## NiSi/Si(001) contact, with interfacial Er
r2SCAN results
interfacial energy σ: 0.95 J/m²

## YIr₂/Si(110) contact
r2SCAN results
interfacial energy σ: -0.15 J/m²

## Y₃Si₅/Si(110) contact, with interfacial Sb
r2SCAN results
interfacial energy σ: 1.00 J/m²

## ZrBi/Ge(110) contact
r2SCAN results
interfacial energy σ: 0.12 J/m²

## PdGa5 on BAs(001)
r2SCAN results
interfacial energy σ: 0.36 J/m²

## Mo₂B/ZnSe(001) contact
r2SCAN results
interfacial energy σ: 1.09 J/m²

## RuZn₃/6H-SiC(0001) contact
r2SCAN results
interfacial energy σ: 1.31 J/m²

## Bi/AlGaSb₂(001) contact
r2SCAN results
interfacial energy σ: 0.49 J/m²

## Lu₃Si₅/Si(111) contact, with interfacial Se
r2SCAN results
interfacial energy σ: 0.24 J/m²

## PdSn3 on GaN(000-1)
r2SCAN results
interfacial energy σ: 1.27 J/m²

## IrGa/AlGaN₂(0001̄) contact
r2SCAN results
interfacial energy σ: 1.95 J/m²

## Hf₂Au/β-Ga₂O₃(100) contact
r2SCAN results
interfacial energy σ: -3.68 J/m²

## Pt₃Pb/GaN(101̄0) contact
r2SCAN results
interfacial energy σ: 0.88 J/m²

## TiAl2 on Ge(001)
r2SCAN results
interfacial energy σ: 0.93 J/m²

## C₄₉-TiSi₂/Si(111) contact, with interfacial S
r2SCAN results
interfacial energy σ: 1.02 J/m²

## ZrSi2 on Si(001), with segregated Sb
r2SCAN results
interfacial energy σ: 1.02 J/m²

## TiB₂/InGaAs₂(110) contact
r2SCAN results
interfacial energy σ: 2.37 J/m²

## YAu/SiGe(110) contact
r2SCAN results
interfacial energy σ: 0.25 J/m²

## Re/ZnO(101̄0) contact
r2SCAN results
interfacial energy σ: 2.36 J/m²

## Cr₃Ga/ZnO(0001̄) contact
r2SCAN results
interfacial energy σ: 1.28 J/m²

## NbC/InGaAs₂(001) contact
r2SCAN results
interfacial energy σ: 1.00 J/m²

## Os/ZnSe(110) contact
r2SCAN results
interfacial energy σ: 2.45 J/m²

## ScSi on Si(111), with segregated C
r2SCAN results
interfacial energy σ: 1.12 J/m²

## Ta2Si on BAs(110)
r2SCAN results
interfacial energy σ: 1.65 J/m²

## ScIr₂/SiGe(110) contact
r2SCAN results
interfacial energy σ: -0.16 J/m²

## ZrRu2 on CdSe(0001)
r2SCAN results
interfacial energy σ: 0.20 J/m²

## Ta₃B₄/Si(001) contact
r2SCAN results
interfacial energy σ: 1.96 J/m²

## ScGe/6H-SiC(0001) contact
r2SCAN results
interfacial energy σ: 1.73 J/m²

## Ir₂Si/Si(111) contact, with interfacial In
r2SCAN results
interfacial energy σ: -0.09 J/m²

## ZrNi₂Ga/In₂AsP(110) contact
r2SCAN results
interfacial energy σ: 0.16 J/m²

## NiSi on Si(110), with segregated Sc
r2SCAN results
interfacial energy σ: 0.74 J/m²

## PtGa₂/CdZnTe₂(001) contact
r2SCAN results
interfacial energy σ: 0.69 J/m²